Benchmark for 3C-AlN

Band gap: calculated: LAK 4.37 eV; GW (G₀W₀@r2SCAN) 5.35 eV; GW (G₀W₀@PBEsol) 4.77 eV; mBJ 4.81 eV; PBE0 5.29 eV; GGA-PBEsol 3.18 eV; r²SCAN 3.94 eV; G₀W₀@r2SCAN 5.35 eV; GGA-PBE 3.31 eV; LDA 3.24 eV; HSE06 4.57 eV; GW (G₀W₀@LDA) 4.85 eV; SOGGA 3.07 eV; GW (G₀W₀@HSE06) 5.35 eV | lab: 5.34 eV (zincblende); 5.4 eV (zincblende, 0 K)
LO phonon: calculated: PBE0 918 cm⁻¹; GGA-PBE 869 cm⁻¹; HSE06 917 cm⁻¹; r2SCAN+D4 918 cm⁻¹; HSE06+D3 939 cm⁻¹; B3LYP 911 cm⁻¹; r2SCAN+rVV10 915 cm⁻¹; r²SCAN 909 cm⁻¹; PBE+D3 889 cm⁻¹; GGA-PBEsol 881 cm⁻¹; HSEsol 926 cm⁻¹; BLYP 866 cm⁻¹; LDA 902 cm⁻¹; r2SCANh 924 cm⁻¹ | lab: 897 cm⁻¹ (zincblende)
TO phonon: calculated: vdW-DF-cx 651 cm⁻¹; r2SCAN0 680 cm⁻¹; OFR2 654 cm⁻¹; GGA-PBEsol 649 cm⁻¹; optB86b-vdW 649 cm⁻¹; revPBE+D3 665 cm⁻¹; GGA-PBE 635 cm⁻¹; HSE06 665 cm⁻¹; MS2 665 cm⁻¹; optB88-vdW 646 cm⁻¹; LDA 664 cm⁻¹; r²SCAN 664 cm⁻¹; PBE0 664 cm⁻¹; HSEsol 673 cm⁻¹ | lab: 655 cm⁻¹ (zincblende); 651 cm⁻¹ (zincblende)